First-principles data

| formula | functional | remark | thermochemical threshold at 0 K [eV] |
|---|---|---|---|
| the gas-phase dissociative ionization e⁻ + PMe2(SiMe3) → PMe2 + SiMe3⁺ + 2 e⁻ | ωB97M-V//ωB97X-D3(BJ) | not checked against measurements | 9.18 |